Simulation summary

[rev-vdW-DF2//r2SCAN+rVV10] a-Al2O3 with an OH site density of 7.2 sites/nm², reaction MoCl5 → MoCl4* + Cl* at a full inhibitor layer of ethanol (bound by EtOH + OH* → C2H5O* + H2O; 5.4 per nm²), less one molecule per cell,, supercell area of 1.11 nm² (remark: not checked against measurements; from a constrained structure, not a true saddle; one patch of a glass that a learned potential made; the slab has a lower form; the true top may be higher): apparent activation energy relative to the separated reactants = 1.25 eV, ΔE‡ (from the adsorbed state) = 2.05 eV, increase in TS energy caused by the inhibitor, relative to the uninhibited surface, each at its best site = 2.66 eV
[rev-vdW-DF2//r2SCAN+rVV10] amorphous SiO2 with 4.1 OH per nm², reaction [CHO2]* + MoO2Cl2 → Cl* + [CHO2]MoO2Cl at a full inhibitor layer of HCOOH (bound by HCOOH + OH* → CHO2* + H2O; 4.1 per nm²), less one molecule per cell,, 1.45 nm² cell (remark: not checked against measurements; one patch of a glass that a learned potential made; the slab has a lower form): apparent activation energy relative to the separated reactants = 0.81 eV, ΔE‡ (from the adsorbed state) = 1.66 eV, reaction energy with the products still adsorbed, referenced to the separated reactants = 0.00 eV, overall reaction energy, separated reactants to separated products = 0.39 eV
[r2SCAN+rVV10] clean Ru(0001) surface, reaction Ru(PhEt)(Et-chd) → Ru(PhEt)* + Et-chd* (Ru(PhEt)(Et-chd) = (1-ethyl-1,4-cyclohexadiene)(ethylbenzene)ruthenium) at a full inhibitor layer of ethanol (bound by EtOH → C2H5O* + ½ H2; 5.7 per nm²), less one molecule per cell,, supercell area of 1.57 nm² (remark: not checked against measurements; the inhibitors move aside, over an unknown barrier; the top may be a constrained point on the way into the layer): apparent activation energy relative to the separated reactants = 1.02 eV, increase in TS energy caused by the inhibitor, relative to the uninhibited surface, each at its best site = 3.13 eV
[r2SCAN+rVV10] clean W(110) surface, reaction SiH(NMe2)3 → SiH(NMe2)2* + NMe2* (SiH(NMe2)3 = tris(dimethylamino)silane) at a full inhibitor layer of (dimethylamino)trimethylsilane (bound by SiMe3(NMe2) → SiC5H14N* + ½ H2; 2.0 per nm²), supercell area of 1.48 nm² (remark: not checked against measurements; an unconfirmed saddle; other bonds change too; the inhibitors move aside, over an unknown barrier): apparent activation energy relative to the separated reactants = 0.62 eV, ΔE‡ (from the adsorbed state) = 1.24 eV, increase in TS energy caused by the inhibitor, relative to the uninhibited surface, each at its best site = 2.70 eV
[optB88-vdW//r2SCAN+rVV10] bare TiN(100), reaction [C2H3O2]* + Zr(NMe2)4 → NMe2* + [C2H3O2]Zr(NMe2)3* (Zr(NMe2)4 = tetrakis(dimethylamido)zirconium) at a full inhibitor layer of acetic acid (bound by AcOH → C2H3O2* + ½ H2; 5.6 per nm²), less one molecule per cell,, 1.78 nm² cell (remark: not checked against measurements; the top may be a constrained point on the way into the layer): apparent activation energy relative to the separated reactants = -0.68 eV
[rev-vdW-DF2//r2SCAN+rVV10] amorphous Si3N4, surface groups: 4.3 NH2/nm² + 4.3 NH/nm², reaction [C2H3O2]* + HfCp(OMe)3 → OMe* + [C2H3O2]Hf(C5H5)(OMe)2 (HfCp(OMe)3 = (cyclopentadienyl)trimethoxohafnium) at a full inhibitor layer of acetic acid (bound by AcOH + NH2* → C2H3O2* + NH3; 4.3 per nm²), less one molecule per cell,, supercell area of 1.16 nm² (remark: not checked against measurements; its edge-sharing tetrahedra may be unusually reactive; one patch of a glass that a learned potential made; the slab has a lower form): apparent activation energy relative to the separated reactants = 0.83 eV, ΔE‡ (from the adsorbed state) = 1.68 eV, reaction energy with the products still adsorbed, referenced to the separated reactants = -0.88 eV, overall reaction energy, separated reactants to separated products = -0.27 eV